Compound  System  Functional  Remark  Result
clean ruthenium (0001) surface  reaction CH3S* → CH3* + S* at a full inhibitor layer of methanethiol (bound by MeSH → CH3S* + ½ H2; 6.3 per nm²), 1.57 nm² cell  transition-state theory on r2SCAN+rVV10  this method missed its lab check on layers' densities and losses; the product can fall back, so it assumes a further step that takes 1 s; the products may lie far above their lowest places; with estimated vibrations  log10(net TOF / s⁻¹) at 150 °C, without competing reactions 1.3; log10(net TOF / s⁻¹) at 350 °C, without competing reactions 0.6; log10(net TOF / s⁻¹) at 450 °C, without competing reactions 0.4
bare amorphous HfO2 surface  reaction MoF6 → MoF5* + F*, 1.19 nm² cell, gas at 10 Pa  transition-state theory on HSE06-D3(BJ)//r2SCAN+rVV10  r2SCAN+rVV10 missed its lab check on sticking probabilities; a higher saddle may lie on the way; a lower, reacted state exists; an upper limit; includes a rearrangement of the surface; no saddle was found; one patch of a glass that a learned potential made  log10(net TOF / s⁻¹) at 150 °C, without competing reactions 4.2; log10(net TOF / s⁻¹) at 250 °C, without competing reactions 4.2; log10(net TOF / s⁻¹) at 350 °C, without competing reactions 4.2; log10(net TOF / s⁻¹) at 450 °C, without competing reactions 4.1
alpha-cristobalite SiO2(101) with 4.9 surface hydroxyls per nm² present as single silanols  reaction Ru(tmm)(CO)3 → Ru(tmm)(CO)2* + CO (Ru(tmm)(CO)3 = tricarbonyl(trimethylenemethane)ruthenium), 1.63 nm² cell, gas at 10 Pa  transition-state theory on optB88-vdW//r2SCAN+rVV10  r2SCAN+rVV10 missed its lab check on sticking probabilities; a lower path may exist  log10(net TOF / s⁻¹) at 150 °C, without competing reactions -11.4; log10(net TOF / s⁻¹) at 250 °C, without competing reactions -9.3; log10(net TOF / s⁻¹) at 350 °C, without competing reactions -7.7; log10(net TOF / s⁻¹) at 450 °C, without competing reactions -6.6
bare TiN(100)  reaction GaCl3 → GaCl2* + Cl* at a full inhibitor layer of butanethiol (bound by BuSH → C4H9S* + ½ H2; 5.6 per nm²), less one molecule per cell,, 1.78 nm² cell, gas at 10 Pa  transition-state theory on r2SCAN+rVV10  not checked against measurements; from a constrained structure, not a true saddle; other bonds change too; the reference layer relaxed to a lower form; the top may be a constrained point on the way into the layer; with estimated vibrations  log10(net TOF / s⁻¹) at 150 °C, without competing reactions -2.4; log10(net TOF / s⁻¹) at 250 °C, without competing reactions -2.0; log10(net TOF / s⁻¹) at 350 °C, without competing reactions -1.7
bare W(110)  reaction [C4H10O3Si]H* + HfCp(NMe2)3 → [C4H10O3Si]Hf(C5H5)(NMe2)2* + HNMe2 (HfCp(NMe2)3 = (cyclopentadienyl)tris(dimethylamido)hafnium) at a full inhibitor layer of butyltrihydroxysilane (bound by Si(nBu)(OH)3 → SiC4H11O3* + ½ H2; 5.4 per nm²), less one molecule per cell,, 1.48 nm² cell, gas at 10 Pa  transition-state theory on r2SCAN+rVV10  not checked against measurements; a product has no bond to the surface, and might desorb; an unconfirmed saddle; the reference layer relaxed to a lower form; the separated products may be too high; with estimated vibrations  log10(net TOF / s⁻¹) at 150 °C, without competing reactions -17.9; log10(net TOF / s⁻¹) at 250 °C, without competing reactions -15.8; log10(net TOF / s⁻¹) at 350 °C, without competing reactions -14.4